DFT results

C6H28N6S6Ge2 [P-1]; MACE-MPA-0 (machine-learned potential) (remark: without LO-TO splitting); highest zone-center phonon: 3265 cm⁻¹
PtZr₂S₃Se₃ [R3]; rev-vdW-DF2; volume: 23 Å³ per atom